{"formula": "ReWS3Se", "sg": "P3m1", "xc": "LAK", "remark": "doubtful: it includes the strain energy of another functional's geometry", "W2S3Se–Re2S3Se mixing energy (P3m1 endmembers as reference) [meV/atom]": -22.77}
{"formula": "monoclinic MoTeSe", "sg": "C2/m, No. 12", "case": "2D form, 2 layers", "xc": "DFT (LDA)", "valence band maximum below the vacuum level [eV]": 5.00}
{"formula": "SnGeS2Se2", "case": "2D form", "xc": "DFT-PBEsol", "E_vac − E_CBM [eV]": 5.66}
{"formula": "GaAl2As3", "case": "(010) film, about 12 Å thick ({110} on the underlying cubic axes), with Sb for the outermost As", "xc": "DFT-PBE", "mean nearest-neighbour distance [Å]": 2.492, "thickness between the outermost atoms [Å]": 11.21, "distance from a substituted site to the nearest host atom in the film [Å]": 2.611}
{"formula": "(001)-oriented monoclinic GeSiO4 surface", "sg": "P21, No. 4", "case": "21.1 Å film", "xc": "HSE06@PBE", "valence band maximum below the vacuum level [eV]": 9.51}
{"formula": "tetragonal lead titanate", "case": "In dopant on a Pb site (InPb), 25% In", "xc": "DFT-PBE", "unit-cell parameter a [Å]": 3.829, "lattice parameter c [Å]": 4.768, "mean dopant-site bond length (CN = 4) [Å]": 2.290, "lattice volume change on a per-atom basis [%]": -0.433}
{"formula": "trigonal CoCu intermetallic", "sg": "P-3m1, No. 164", "case": "(10-10)-oriented surface, 6.4 Å film", "xc": "DFT-PBEsol", "E_surf [J/m^2]": 2.18}
{"formula": "trigonal TiCuAl3 intermetallic", "sg": "P3m1, No. 156", "case": "Zn dopant on a Cu site (ZnCu), 1 in 6", "xc": "DFT-PBEsol", "unit-cell parameter a [Å]": 4.181, "lattice parameter c [Å]": 5.413, "mean dopant-site bond length (CN = 11) [Å]": 2.696, "lattice volume change on a per-atom basis [%]": 0.836}